First-principles data

At the r²SCAN+rVV10 level, monoclinic LaTaO4(100) with a trigonal Si3N4(10-10) overlayer shows a work of separation W_sep of 2.64 J m-2, a shortest distance across the interface of 1.63 Å and a potential step due to the interface dipole of 2.18 eV.

According to r²SCAN+rVV10, monoclinic TaON(11-1) with a tetragonal FeF2(110) overlayer has a work of separation W_sep of 1.88 J m-2, a shortest distance across the interface of 1.95 Å and a potential step due to the interface dipole of 0.246 eV.

At the r²SCAN+rVV10 level, tetragonal TiH2(101) with a cubic Fe(110) overlayer shows a work of separation W_sep of 3.37 J m-2, a shortest distance across the interface of 1.76 Å and a contact potential difference V_CPD of 0.934 eV.

According to r²SCAN+rVV10, monoclinic CaGa4O7(20-1) with a hexagonal WSe2(0001) overlayer has a work of separation W_sep of 0.0523 J m-2, a shortest distance across the interface of 2.65 Å and a potential step due to the interface dipole of -1.29 eV.

According to r²SCAN+rVV10, I4/mcm CuAl2(101) on Fm-3m MgO(100) (remark: this method failed a lab check: work of separation) has a work of separation W_sep of 0.717 J m-2.

According to r²SCAN+rVV10, cubic PbS(100) with a hexagonal InGaO3(11-20) overlayer has a work of separation W_sep of 1.37 J m-2, a shortest distance across the interface of 2.43 Å and a potential step due to the interface dipole of 0.367 eV.

At the r²SCAN+rVV10 level, orthorhombic SrSnO3(010) with a cubic GaAs(100) overlayer, coincidence cell 2 shows a work of separation W_sep of 1.57 J m-2, a shortest distance across the interface of 1.84 Å and a potential step due to the interface dipole of -0.348 eV.

At the r²SCAN+rVV10 level, cubic RbI(100) with a fluorite-type NiSi2(110) overlayer (remark: this method failed a lab check: work of separation) shows a work of separation W_sep of 0.339 J m-2.

At the r²SCAN+rVV10 level, CuZn(110) on PbWO4(101) (scheelite structure) (remark: this method failed a lab check: a work of adhesion's change between two substrates) shows a work of separation W_sep of 0.460 J m-2, an effective work of adhesion min(W_sep, 2γ_metal) of 0.465 J m-2 and a Young's contact angle of 135 °.

At the r²SCAN+rVV10 level, SnSe(010) (Cmcm) with a tetragonal InGaSb2(100) [zincblende (110)] overlayer shows a work of separation W_sep of 0.385 J m-2, a shortest distance across the interface of 3.18 Å and a potential step due to the interface dipole of 0.248 eV.

At the r²SCAN+rVV10 level, wurtz-stannite Cu2CdSiSe4(010) with an orthorhombic AgCuS(100) overlayer shows a work of separation W_sep of 0.468 J m-2, a shortest distance across the interface of 2.29 Å and a potential step due to the interface dipole of 0.414 eV.

According to r²SCAN+rVV10, cubic InAs(111)A with a hexagonal LaSeF(0001) overlayer has a work of separation W_sep of 1.03 J m-2, a shortest distance across the interface of 2.55 Å and a potential step due to the interface dipole of 1.09 eV.

According to r²SCAN+rVV10, rhombohedral MgPSe3(0001) with a β-WP2(021) overlayer (remark: this method failed a lab check: work of separation) has a work of separation W_sep of 0.283 J m-2.

According to r²SCAN+rVV10, bcc W(110) with a L10 NbIr(100) overlayer has a work of separation W_sep of 5.55 J m-2, a shortest distance across the interface of 2.55 Å and a contact potential difference V_CPD of -0.338 eV.

According to r²SCAN+rVV10, P213 RhSi(110) on Amm2 KNbO3(010) (remark: this method failed a lab check: work of separation) has a work of separation W_sep of 1.17 J m-2.

At the r²SCAN+rVV10 level, monoclinic Ga4GeO8(20-1) with an orthorhombic OsAs2(010) overlayer shows a work of separation W_sep of 0.312 J m-2, a shortest distance across the interface of 1.92 Å and a potential step due to the interface dipole of -0.712 eV.

According to r²SCAN+rVV10, brownmillerite Ba2In2O5(100) with a monoclinic CuAl(001) overlayer (remark: this method failed a lab check: work of separation) has a work of separation W_sep of 2.23 J m-2.

At the r²SCAN+rVV10 level, β′-NbRu(101) with a β′-TaRu(101) overlayer shows a work of separation W_sep of 5.42 J m-2, a shortest distance across the interface of 2.58 Å and a contact potential difference V_CPD of 0.174 eV.

According to r²SCAN+rVV10, hexagonal PdTe(10-10) with a bcc Ta(110) overlayer has a work of separation W_sep of 3.41 J m-2, a shortest distance across the interface of 2.65 Å and a contact potential difference V_CPD of -0.0601 eV.

At the r²SCAN+rVV10 level, tetragonal YSi2(001) with a monoclinic MoO2(010) overlayer shows a work of separation W_sep of 1.98 J m-2, a shortest distance across the interface of 1.65 Å and a contact potential difference V_CPD of 1.65 eV.

According to r²SCAN+rVV10, pyrite-type RuTe2(100) with an orthorhombic BaTiO3(100) overlayer has a work of separation W_sep of 0.489 J m-2, a shortest distance across the interface of 2.88 Å and a potential step due to the interface dipole of 0.292 eV.

At the r²SCAN+rVV10 level, trigonal BaMg2Sb2(0001) with a benitoite-type BaTiSi3O9(0001) overlayer shows a work of separation W_sep of 0.969 J m-2, a shortest distance across the interface of 1.92 Å and a potential step due to the interface dipole of -0.497 eV.

According to r²SCAN+rVV10, rhombohedral Bi2Te2S(0001) with a hexagonal Pt2Ge(10-10) overlayer (remark: this method failed a lab check: work of separation) has a work of separation W_sep of 0.849 J m-2.

At the r²SCAN+rVV10 level, Ag(111) on SnO2(101) (remark: this method failed a lab check: a work of adhesion's change between two substrates) shows a work of separation W_sep of 1.27 J m-2, an effective work of adhesion min(W_sep, 2γ_metal) of 1.27 J m-2 and a Young's contact angle of 88.6 °.

At the r²SCAN+rVV10 level, fcc Au(100) with a NaTl-type LiGa(100) overlayer, coincidence cell 3 shows a work of separation W_sep of 2.27 J m-2, a shortest distance across the interface of 2.47 Å and a contact potential difference V_CPD of -1.36 eV.

At the r²SCAN+rVV10 level, Pm-3m FeCo(110) on P63/mmc AgAlO2(10-10) (remark: this method failed a lab check: work of separation) shows a work of separation W_sep of 1.92 J m-2.

At the r²SCAN+rVV10 level, Fddd TiSi2(111) on I4/mmm TiGa3(001), fit 4 shows a work of separation W_sep of 2.53 J m-2, a shortest distance across the interface of 2.37 Å and a contact potential difference V_CPD of 0.232 eV.

According to r²SCAN+rVV10, Fd-3m Si(100) on Fd-3m ZnGa2O4(100) has a work of separation W_sep of 2.71 J m-2, a shortest distance across the interface of 1.62 Å and a potential step due to the interface dipole of -0.232 eV.

According to r²SCAN+rVV10, trigonal Rb2PtC2(10-10) with an orthorhombic P(010) overlayer has a work of separation W_sep of 0.374 J m-2, a shortest distance across the interface of 3.45 Å and a potential step due to the interface dipole of 2.57 eV.

At the r²SCAN+rVV10 level, Pm-3m MgAu(100) on Pnna GeAsSe(001) (remark: this method failed a lab check: work of separation) shows a work of separation W_sep of 1.08 J m-2.

At the r²SCAN+rVV10 level, cubic LaAlO3(110) with a cubic ZnS(110) overlayer shows a work of separation W_sep of 1.37 J m-2, a shortest distance across the interface of 2.00 Å and a potential step due to the interface dipole of 1.45 eV.

According to r²SCAN+rVV10, hexagonal Si3N4(0001) with a cubic TiW(111) [bcc (111)] overlayer (remark: this method failed a lab check: work of separation) has a work of separation W_sep of 4.21 J m-2.